DFT results

GaAuSTe (#9); PBEsol; formation energy: -0.28 eV per atom
La3Mg4Y (P4/mmm); rMS-RPBEl (remark: doubtful: it includes the strain energy of another functional's geometry); formation energy: -0.10 eV per atom
AlAgTe2 (#38); HSE06 (remark: doubtful: it includes the strain energy of another functional's geometry); formation energy: -0.38 eV per atom
WNbB2 (#38); SCAN (remark: doubtful: it includes the strain energy of another functional's geometry); formation energy: -0.54 eV per atom